Task: estimate the r2SCAN+U result for Cu2HfO3 in P63/mcm.
Answer: D_calc 7.37 g/cm³ and energy above the convex hull of competing phases 125 meV/atom

Q: What does r2SCAN give for CPrSi2W2 in P4/mmm?
A: The D_calc is 9.88 g/cm³, the energy above the convex hull of competing phases is 24 meV/atom and the N(E_F) is 0.36 per eV per atom.

Q: What does r2SCAN give for BaSrRuH6 in F-43m?
A: The D_calc is 4.59 g/cm³, the energy above the convex hull of competing phases is 14 meV/atom and the cohesive energy is 3.35 eV per atom.

Task: estimate the r2SCAN+rVV10 result for BF8N in P-43m.
Answer: D_calc 2.52 g/cm³, energy above the convex hull of competing phases 5 meV/atom and cohesive energy 3.37 eV per atom

Q: What does r2SCAN+rVV10 give for K2HgCl4 (potassium mercury chloride) in Cmmm?
A: The D_calc is 3.07 g/cm³, the energy above the convex hull of competing phases is 45 meV/atom and the cohesive energy is 2.77 eV per atom.

Q: What does r2SCAN give for Tc3N (technetium nitride) in P6_3/mmc?
A: The D_calc is 10.73 g/cm³, the cohesive energy is 6.00 eV per atom and the N(E_F) is 0.495 per eV per atom.

Q: What does r2SCAN+rVV10 give for ScIn2S4 (scandium indium sulfide) in P-3m1?
A: The D_calc is 3.91 g/cm³, the energy above the convex hull of competing phases is 55 meV/atom and the cohesive energy is 4.33 eV per atom.

Measurements on SmInS3 (orthorhombic, Pbam) find a density of 5.04 g/cm³ (X-ray density).
Task: estimate the HSE06+D3 result for SmInS3 in Pnma.
Answer: D_calc 5.99 g/cm³ and energy above the convex hull of competing phases 42 meV/atom

Task: estimate the r2SCAN result for BaCuScTe3 (barium copper scandium telluride) in Cmcm.
Answer: D_calc 5.88 g/cm³, energy above the convex hull of competing phases -23 meV/atom and cohesive energy 4.15 eV per atom

Task: estimate the r2SCAN result for BBe2LiS4 in I-4.
Answer: D_calc 2.35 g/cm³, energy above the convex hull of competing phases 77 meV/atom and cohesive energy 4.39 eV per atom

Task: estimate the r2SCAN result for Lu3BiIn4Te6Se2 in R-3m.
Answer: D_calc 6.78 g/cm³, energy above the convex hull of competing phases 128 meV/atom and cohesive energy 3.65 eV per atom

Q: What does r2SCAN give for AlAsO5Si in C2/c?
A: The D_calc is 3.44 g/cm³, the energy above the convex hull of competing phases is 27 meV/atom and the cohesive energy is 5.71 eV per atom.

Q: What does r2SCAN give for Hf2ZrB4N in R-3m?
A: The D_calc is 10.00 g/cm³, the energy above the convex hull of competing phases is 45 meV/atom, the cohesive energy is 7.26 eV per atom and the N(E_F) is 0.18 per eV per atom.

Task: estimate the r2SCAN result for Mg3Ti2AlB12 (magnesium titanium aluminum boride) in P6mm.
Answer: D_calc 3.34 g/cm³, energy above the convex hull of competing phases 3 meV/atom, cohesive energy 5.62 eV per atom and N(E_F) 0.13 per eV per atom

Q: What does r2SCAN+U give for CuNbO3 (copper niobium oxide) in R3c?
A: The D_calc is 6.08 g/cm³ and the energy above the convex hull of competing phases is 53 meV/atom.

Task: estimate the r2SCAN+rVV10 result for B2MgSi2 in P-3m1.
Answer: D_calc 2.83 g/cm³, cohesive energy 4.83 eV per atom and N(E_F) 0.036 per eV per atom

Q: What does r2SCAN give for Os3GaAlGe3 (osmium gallium aluminum germanide) in P-4?
A: The D_calc is 12.29 g/cm³, the energy above the convex hull of competing phases is 39 meV/atom and the cohesive energy is 5.47 eV per atom.

Q: What does r2SCAN+rVV10 give for RbSnCl3 (rubidium tin chloride) in Pnma?
A: The D_calc is 3.56 g/cm³, the energy above the convex hull of competing phases is 1 meV/atom and the cohesive energy is 3.33 eV per atom.

Q: What does r2SCAN give for Sc3AlO (scandium aluminum oxide) in Pm-3m?
A: The D_calc is 3.54 g/cm³, the energy above the convex hull of competing phases is -39 meV/atom, the cohesive energy is 5.27 eV per atom and the N(E_F) is 0.64 per eV per atom.

Q: What does r2SCAN give for ZnBeS2 in Pna21?
A: The D_calc is 3.42 g/cm³, the energy above the convex hull of competing phases is 14 meV/atom and the cohesive energy is 3.88 eV per atom.

Task: estimate the r2SCAN result for CLiNO in R3m.
Answer: D_calc 1.89 g/cm³ and cohesive energy 5.28 eV per atom

Task: estimate the r2SCAN result for Li2Rh2SbTlZr2 in P-4m2.
Answer: D_calc 8.97 g/cm³, energy above the convex hull of competing phases 66 meV/atom and cohesive energy 4.45 eV per atom

Q: What does r2SCAN+rVV10 give for Sm3Ni6Sb5 (samarium nickel antimonide) in P6_3/m?
A: The D_calc is 8.54 g/cm³, the energy above the convex hull of competing phases is 52 meV/atom and the N(E_F) is 0.56 per eV per atom.

Task: estimate the r2SCAN result for AlFO in Pmn2_1.
Answer: D_calc 3.67 g/cm³, energy above the convex hull of competing phases 90 meV/atom and cohesive energy 5.91 eV per atom

Task: estimate the r2SCAN result for Hf15SiO32 in I-4 (no spin).
Answer: D_calc 10.00 g/cm³ and cohesive energy 7.68 eV per atom

Q: What does r2SCAN give for Sc2Mo7C9 (scandium molybdenum carbide) in P-6m2?
A: The D_calc is 7.54 g/cm³, the energy above the convex hull of competing phases is 18 meV/atom, the cohesive energy is 6.72 eV per atom and the N(E_F) is 0.39 per eV per atom.

Q: What does LDA give for intermetallic SrGaSn in P3m1?
A: The D_calc is 5.71 g/cm³, the energy above the convex hull of competing phases is 40 meV/atom and the N(E_F) is 0.41 per eV per atom.

Task: estimate the r2SCAN result for Na3Sc2Se3 (sodium scandium selenide) in R-3m.
Answer: D_calc 3.06 g/cm³, energy above the convex hull of competing phases 48 meV/atom, cohesive energy 3.71 eV per atom and N(E_F) 0.36 per eV per atom

Q: What does r2SCAN+rVV10 give for Ca6BiS2ClF10 in I4mm?
A: The D_calc is 3.85 g/cm³, the energy above the convex hull of competing phases is 15 meV/atom and the cohesive energy is 5.20 eV per atom.

Q: What does r2SCAN+rVV10 give for Be2HgP2 (beryllium mercury phosphide) in P-3m1?
A: The D_calc is 6.07 g/cm³, the energy above the convex hull of competing phases is 252 meV/atom, the cohesive energy is 3.15 eV per atom and the N(E_F) is 0.20 per eV per atom.

Q: What does r2SCAN give for Li3MgGe3O8 in R-3m?
A: The D_calc is 4.49 g/cm³, the energy above the convex hull of competing phases is 281 meV/atom, the cohesive energy is 4.59 eV per atom and the N(E_F) is 0.10 per eV per atom.

Q: What does r2SCAN give for Ca2LaInTe4 (calcium lanthanum indium telluride) in I4/mmm?
A: The D_calc is 5.08 g/cm³, the energy above the convex hull of competing phases is 75 meV/atom and the cohesive energy is 4.00 eV per atom.